Calculated properties

Mg3PN in Pm-3m was studied in DFT (r2SCAN), where its bulk modulus equals 100 GPa.
Within DFT (r2SCAN), Ba4IrGa in C2/c is found to have a net magnetization of 0.01 μB per atom.